First-principles data

trigonal RbMgUBr6 (P-31c)
functional: DFT-HSE06
largest magnitude of the magnetisation integrated over one U-centred atomic sphere: 2.79 Bohr magnetons

tetragonal NbCoGa2 (P4/mmm)
functional: r2SCAN+SOC
mL(Co) with spins along the c direction: 0.027 Bohr magnetons
m_orb(Co) for M ∥ a: 0.027 Bohr magnetons

monoclinic Au4ZnSn (P2/m)
functional: DFT-HSE06
computed energy gap: 0.00 eV

orthorhombic BaNiAl4 (Pmma)
functional: DFT-r2SCAN
reflection dip wavelength λ_dip: 630 nm
reflectivity at the bottom of the spectral dip: 51 %

CsGdP4O12 (P21/c)
functional: DFT-r2SCAN
E above hull: 0.0 meV/atom
cohesive energy Ec: 5.57 eV/atom
density: 4.03 g/cm^3

orthorhombic Ag2CrO4 (Pnma)
functional: DFT-r2SCAN
effective mass of holes in the b direction: 4.5 mₑ
hole mass along the a-axis: 4.5 mₑ
mh* (∥ c): 15 mₑ

hexagonal Hf3Rh2Al3 (P-62m)
functional: DFT-r2SCAN
N(EF): 0.40 per eV per atom

hexagonal FrKTe2 (P-62m)
functional: r2SCAN+rVV10
mean atoms-in-molecules (AIM) charge on Fr: 0.74 e
mean atoms-in-molecules (AIM) charge on K: 0.82 e
mean atoms-in-molecules (AIM) charge on Te: -0.78 e

hexagonal La3BeSbS7 (P63)
functional: DFT-r2SCAN
number of 5d electrons per lanthanum atom in filled states: 1.7
number of 4f electrons per lanthanum atom in filled states: 0.2
La 4f-band center vs. VBM (occupied states): -1.87 eV
number of 5s electrons per antimony atom in filled states: 1.8
Sb 5s-band center vs. VBM (occupied states): -8.31 eV
number of 5p electrons per antimony atom in filled states: 2.4

tetragonal Hf3Co2Au (P4/mmm)
functional: DFT-r2SCAN
volume per atom: 17.1 Å^3/atom

triclinic C16H22Cl6F2N2Sn (P-1)
functional: r2SCAN+rVV10
E_form: -0.39 eV/atom

monoclinic Ca2Rh2Zn (C2/c)
functional: DFT-r2SCAN
elastic constant C46: 5.2 GPa

rhombohedral Li4Sn3S8 (R-3m)
functional: DFT-r2SCAN
effective mass of electrons: 0.46 mₑ

KCe(NH2)4 (C2/c)
functional: DFT-r2SCAN
E_form: -0.57 eV/atom

tetragonal Sc2Pt9Sb (P4/mmm)
functional: DFT-r2SCAN
spectral reflectance R(λ) at 450 nm: 62 %
spectral reflectance R(λ) at 550 nm: 60 %
spectral reflectance R(λ) at 633 nm: 54 %
spectral reflectance R(λ) at 650 nm: 53 %

C9H4MnN2O4 (P21/c)
functional: r2SCAN+rVV10
elastic constant C11: 60.8 GPa
elastic constant C12: 37.1 GPa
elastic constant C13: 47.8 GPa
elastic constant C22: 41.7 GPa
elastic constant C23: 27.9 GPa
elastic constant C33: 58.7 GPa

rhombohedral Na3TaSe3S (R3m)
functional: r2SCAN+rVV10
E_form: -1.10 eV/atom

orthorhombic HfVAl (Imma)
functional: DFT-r2SCAN
average Bader volume of Hf: 17.6 Å3
average Bader volume of V: 16.1 Å3
average Bader volume of Al: 18.5 Å3

tetragonal Ti3Ni2Ru (P4/mmm)
functional: DFT-r2SCAN
nearest-neighbour Ti–Ni distance: 2.59 Å
nearest-neighbour Ti–Ru distance: 2.64 Å

rhombohedral CaIr(BO3)2 (R-3)
functional: DFT-r2SCAN
hydrostatic pressure coefficient of the energy gap: -2.3 meV/GPa
computed slope of Eg versus the natural logarithm of volume: 0.31 eV
computed volume deformation potential of the minimum direct band gap: 0.03 eV
logarithmic volume derivative of the magnetic moment: 0.29
bulk modulus: 132 GPa

monoclinic ordered Y2Te0.5Se2.5 (C2/m)
functional: r2SCAN+rVV10
mean atoms-in-molecules (AIM) charge on Y: 1.95 e
mean atoms-in-molecules (AIM) charge on Te: -1.31 e
mean atoms-in-molecules (AIM) charge on Se: -1.29 e

trigonal SnB2O3F2 (P31m)
functional: DFT-r2SCAN
basal-plane hole effective mass: 2.6 mₑ
mh* (∥ c): 1.0 mₑ

orthorhombic CaLa3S4 (Cmmm)
functional: DFT-r2SCAN
calcium 3d density of states at the Fermi energy per eV per calcium atom: 0.20
lanthanum 5d density of states at the Fermi energy per eV per lanthanum atom: 0.80
lanthanum 4f density of states at the Fermi energy per eV per lanthanum atom: 0.17
sulfur 3p density of states at the Fermi energy per eV per sulfur atom: 0.058

orthorhombic Ca3Pt4Si4 (Immm)
functional: DFT-r2SCAN
bare plasma frequency ωpl: 4.10 eV
√⟨v_F²⟩: 5.71 ×10⁵ m/s
electrical resistivity times electron MFP: 17.4 ×10⁻¹⁶ Ω m²
ħω_p,min: 2.77 eV
maximum plasma frequency: 4.79 eV
best-axis ρλ: 13.3 ×10⁻¹⁶ Ω m²